LDA predicts that a (10-10) thin film of NbMo2 (approx. thickness: 12 Å, orientation: {211} (parent cubic basis), substitution: Ta for outermost Mo) has a N(E) within ~0.2 eV of EF of 0.909 states/eV per atom.